DFT results

With hybrid DFT (HSE06), we obtain for O3-ScNaO₂ a calculated energy gap of 5.83 eV.

Calculations on Rb₂GeSe₃ (space group C2/m, monoclinic) with hybrid DFT (HSE06) yield a calculated energy gap of 2.45 eV.

Calculations on the calcium bismuth chloride Ca₃Bi₂Cl₁₂ (space group P312, trigonal) with an optimally tuned hybrid with spin-orbit coupling yield a calculated energy gap of 4.92 eV.

Calculations on TlLaTeSe (space group P3m1) with hybrid DFT (HSE06) yield a calculated energy gap of 1.20 eV.

With hybrid DFT (HSE06), we obtain for the niobium vanadium oxide NbVO₅ (space group Pnma, orthorhombic) a calculated energy gap of 3.27 eV.

Calculations on SrPtP (space group P63/mmc) with DFT (r2SCAN) yield a calculated energy gap of 0.00 eV.

With DFT (r2SCAN), we obtain for the radium lanthanum cobalt oxide Ra₃LaCoO₆ (space group R-3c, rhombohedral) a calculated energy gap of 1.88 eV.

With DD-RSH-CAM with spin-orbit coupling, we obtain for Na2CdCl4 (space group Pbam) a calculated energy gap of 7.24 eV.

With r²SCAN+rVV10, we obtain for alpha-lead tin fluoride a calculated energy gap of 3.63 eV. Measurements on PbSnF4 (fluorite, Fm-3m) find a band gap of 3.5 eV (quenched to room temperature).

Calculations on the potassium aluminum arsenide K₃Al₂As₃ (space group F-43m, cubic) with hybrid DFT (HSE06) yield a calculated energy gap of 0.00 eV.

Calculations on YZrOs₄ intermetallic (space group P-3m1, trigonal) with DFT (PBE) yield a calculated energy gap of 0.00 eV.

Calculations on lead chloride iodide (PbICl) (space group P-3m1, trigonal) with hybrid DFT (HSE06) yield a calculated energy gap of 3.32 eV.

Calculations on Ni6InSb (space group P-6m2) with DFT (r2SCAN) yield a calculated energy gap of 0.00 eV.

Calculations on lanthanum tetraboride (LaB₄) (space group P4/mbm, tetragonal) with DFT (r2SCAN) yield a calculated energy gap of 0.00 eV. When it is measured, the band gap is 0 eV (metallic, no gap).

Calculations on B3 magnesium selenide with r²SCAN+rVV10 yield a calculated energy gap of 3.31 eV. In the lab, it shows a band gap of 4.0 eV (zincblende).

Calculations on TlLaO2 (space group R-3m) with hybrid DFT (HSE06) yield a calculated energy gap of 2.82 eV.

With hybrid DFT (HSE06), we obtain for KAs₄O₆Cl (space group P6/mmm, hexagonal) a calculated energy gap of 4.67 eV.

With DFT (r2SCAN), we obtain for the lead aluminum oxide Pb₂Al₂O₅ (space group Ima2, orthorhombic) a calculated energy gap of 1.15 eV.

With DFT (r2SCAN), we obtain for the potassium tungsten molybdenum arsenide K₃W₂Mo₄As₆ (space group I4/mmm, tetragonal) a calculated energy gap of 0.00 eV.

With DFT (r2SCAN), we obtain for ordered Ni₂Ge₀.₅Si₀.₅ (space group P-6, hexagonal) a calculated energy gap of 0.00 eV.

With DFT (r2SCAN), we obtain for the calcium lanthanum magnesium silicide CaLaMg₂Si₂ (space group P4mm, tetragonal) a calculated energy gap of 0.00 eV.

With hybrid DFT (HSE06), we obtain for AlTl₂BO₄ (space group R3, rhombohedral) a calculated energy gap of 3.83 eV.

Calculations on SnRbI₂Cl (space group Pnma, orthorhombic) with hybrid DFT (HSE06) yield a calculated energy gap of 1.53 eV.

Calculations on KCsGeO₃ (space group C2/m, monoclinic) with hybrid DFT (HSE06) yield a calculated energy gap of 5.14 eV.

With hybrid DFT (HSE06), we obtain for PbHfO4 (space group Cmmm) a calculated energy gap of 2.56 eV.

Calculations on tetragonal lanthanum oxyfluoride (space group P4/nmm, tetragonal) with DD-r²SCANH with spin-orbit coupling yield a calculated energy gap of 7.72 eV.

Calculations on orthorhombic calcium zirconate with hybrid DFT (HSE06) yield a calculated energy gap of 5.66 eV.

With an optimally tuned hybrid, we obtain for NaVO₄H₂ (space group Fdd2, orthorhombic) a calculated energy gap of 6.51 eV.

Calculations on barium zirconate (BaZrO₃) (space group R-3, rhombohedral) with r²SCAN+rVV10 yield a calculated energy gap of 4.84 eV. When BaZrO3 (cubic perovskite, Pm-3m) is measured, the band gap is 5.3 eV.

With hybrid DFT (HSE06), we obtain for the barium gold oxide BaAu₂O₄ (space group Cmmm, orthorhombic) a calculated energy gap of 2.95 eV.

With hybrid DFT (HSE06), we obtain for AgSbP₁₄ (space group Pnma, orthorhombic) a calculated energy gap of 1.85 eV.

Calculations on the rhodium zinc germanide Rh₃Zn₂Ge (space group Cmcm, orthorhombic) with DFT (r2SCAN) yield a calculated energy gap of 0.00 eV.